Compound & System & Functional & Remark & Gibbs energy of the product complex relative to the separated reactants (25 °C) [kJ/mol] \\
\hline
Si-O bond-breaking step in the acid hydrolysis of borosilicate glass by aqueous H3O⁺ (cluster model SiF3-OB(OH)2) & 3 additional explicit water molecules, 1 M etchant, associative mechanism & r2SCAN-D4/SMD//B3LYP-D4 & this method missed its lab check; probably too high, as the hydronium must stay beside the bond & 34.8 \\
Si-O bond breaking by HF(aq) plus H3O⁺(aq) in SiO2 modeled as a SiF3-OSi(OH)2F cluster & reactants plus 3 explicit H2O, preformed etchant complex conc. 1 M, associative mechanism & ωB97M-V/C-PCM//B3LYP-D4 & this method missed its lab check & 52.8 \\
aq. H2O2 oxidation of Ge(SiH3)2(OH)-SiH3 (Ge-Si bond, SiGe cluster model) & stepwise oxidative pathway, 1 M etchant, 3 added explicit waters & LC-ωPBE-D3(BJ)/SMD//B3LYP-D4 & this method missed its lab check & -416.5 \\
the aqueous cleavage of the Ge-Ge bond of Ge(GeH3)(OH)2-GeH3 (a cluster model of germanium) by F⁻ with NH4⁺ & 3 further explicit waters, etchant at 1 mol/L, its parts already together, associative path & r2SCAN-D4/SMD//B3LYP-D4 & this method missed its lab check & 25.6 \\
HF-mediated Si–N bond breaking with H3O⁺ participation in the SiF3-N(SiH3)2 cluster model of SiN_x in aqueous media & reactants plus 3 explicit H2O, preformed etchant complex conc. 1 M, associative mechanism & r2SCAN-D4/SMD//B3LYP-D4 & this method missed its lab check & -34.5 \\
Ge-O bond breaking by HF(aq) in GeO2 modeled as a Ge(OGeH3)(OH)2-OGeH3 cluster & 3 additional explicit water molecules, 1 M etchant, associative mechanism & r2SCAN-D4/SMD//B3LYP-D4 & this method missed its lab check & 9.2 \\
aqueous etch step in which HF plus H3O⁺ breaks the Si-O bond of Si(OH)F2-OH & reactants plus 3 explicit H2O, preformed etchant complex conc. 1 M, associative mechanism & ωB97M-V/SMD//B3LYP-D4 & this method missed its lab check & 18.5 \\
the aqueous cleavage of the Ge-Si bond of Ge(SiH3)(OH)2-SiH3 (a cluster model of SiGe) by HF2⁻ with NH4⁺ & 3 further explicit waters, etchant at 1 mol/L, its parts already together, associative path & r2SCAN-D4/SMD//B3LYP-D4 & this method missed its lab check & -23.8 \\
breaking of the Si-N bond by OH⁻(aq) in SiN_x modeled as the cluster Si(NH2)F2-NH2 & 3 additional explicit water molecules, 1 M etchant, associative mechanism & ωB97M-V/SMD//B3LYP-D4 & this method missed its lab check & -79.1 \\
F⁻-assisted Si–O hydrolysis step in the aqueous etching of SiO2 (modeled by the Si(OSiH3)2F-OSiH3 cluster) & 3 additional explicit water molecules, 1 M etchant, associative mechanism & LC-ωPBE-D3(BJ)/SMD//B3LYP-D4 & this method missed its lab check & 27.8 \\
the aqueous cleavage of the Si-Si bond of Si(SiH3)2(OH)-SiH3 (a cluster model of silicon) by OH⁻ & 3 further explicit waters, etchant at 1 mol/L, associative path & ωB97M-V/C-PCM//B3LYP-D4 & this method missed its lab check & -98.6 \\
aqueous Si–N bond cleavage by F⁻ at a Si(OH)-NH corner site of the Si4(NH)6 cage model of silicon nitride (other corners H-terminated) & 3 additional explicit water molecules, 1 M etchant, associative mechanism & ωB97M-V/C-PCM//B3LYP-D4 & this method missed its lab check & -57.1 \\